Computed values

HfV2WO10 (P4), at 10 GPa | r2SCAN | onset of strong absorption (10 per μm) 3.433 eV | refractive index at 589 nm 2.722 | extinction coefficient at 589 nm 0.071 | refractive index at 193 nm 1.948
Pb5SiO8 (P-1) | HSE06 | onset of strong absorption (10 per μm) 3.577 eV | reflectance at 589 nm 17.84 % | refractive index at 589 nm 2.462 | extinction coefficient at 589 nm 0.000 | refractive index at 193 nm 2.040 | extinction coefficient at 193 nm 1.484
MgGeIn2O5 (P3m1) | rev-vdW-DF2 | onset of strong absorption (10 per μm) 2.680 eV | reflectance at 589 nm 21.37 % | refractive index at 589 nm 2.709 | extinction coefficient at 589 nm 0.156 | refractive index at 193 nm 1.832 | extinction coefficient at 193 nm 1.181
hexagonal SiO2 (silica) (P6322), uniaxially strained by -1.6% along [11-20] | PBEsol | onset of strong absorption (10 per μm) 7.712 eV | reflectance at 589 nm 4.093 % | refractive index at 589 nm 1.507 | extinction coefficient at 589 nm 0.000 | refractive index at 193 nm 1.681 | extinction coefficient at 193 nm 0.003; vs lab value: unstrained SiO2 (α-cristobalite): refractive index = 1.484 (single value)
RuO4 (C2/c), +1.5% uniaxial strain along [100] | TASK | onset of strong absorption (10 per μm) 3.103 eV | reflectance at 589 nm 20.18 % | refractive index at 589 nm 2.632 | extinction coefficient at 589 nm 0.000 | refractive index at 193 nm 1.859 | extinction coefficient at 193 nm 1.367
MgCd2Zn2O5 (I-4m2), -1.6% biaxial strain in the (001) plane | r2SCAN | onset of strong absorption (10 per μm) 2.603 eV | reflectance at 589 nm 13.06 % | refractive index at 589 nm 2.050 | extinction coefficient at 589 nm 0.360 | refractive index at 193 nm 1.938 | extinction coefficient at 193 nm 0.568
rhombohedral NaAlS2 (R3m) | r2SCAN | onset of strong absorption (10 per μm) 4.113 eV | reflectance at 589 nm 16.17 % | refractive index at 589 nm 2.345 | extinction coefficient at 589 nm 0.000 | refractive index at 193 nm 2.586 | extinction coefficient at 193 nm 1.717
AuCl3 (P21/c), +2.25% biaxial strain in the (001) plane | GW (G0W0 from r2SCAN) | onset of strong absorption (10 per μm) 3.566 eV | reflectance at 589 nm 13.26 % | refractive index at 589 nm 2.145 | extinction coefficient at 589 nm 0.000 | refractive index at 193 nm 1.507 | extinction coefficient at 193 nm 1.301
MnPb3O8 (R-3m) | BEEF-vdW (remark: doubtful: it relaxed to a cell whose proportions differ from the given one's by over 8%) | onset of strong absorption (10 per μm) 1.826 eV | reflectance at 589 nm 30.21 % | refractive index at 589 nm 3.233 | extinction coefficient at 589 nm 0.782 | refractive index at 193 nm 1.582 | extinction coefficient at 193 nm 0.846
rhombohedral Sr2MgAsPO8 (R3m) | PBEsol | onset of strong absorption (10 per μm) 5.248 eV | reflectance at 589 nm 9.770 % | refractive index at 589 nm 1.909 | extinction coefficient at 589 nm 0.000 | refractive index at 193 nm 2.354 | extinction coefficient at 193 nm 0.494
orthorhombic Ga2HfO5 (Cmcm) | PBEsol | onset of strong absorption (10 per μm) 4.662 eV | reflectance at 589 nm 12.56 % | refractive index at 589 nm 2.098 | extinction coefficient at 589 nm 0.000 | refractive index at 193 nm 2.314 | extinction coefficient at 193 nm 0.978
FrLiHgS2 (I-4m2), on the lattice of FrLiHgSe2 | r2SCAN | onset of strong absorption (10 per μm) 2.359 eV | reflectance at 589 nm 20.14 % | refractive index at 589 nm 2.589 | extinction coefficient at 589 nm 0.296 | refractive index at 193 nm 2.088 | extinction coefficient at 193 nm 1.294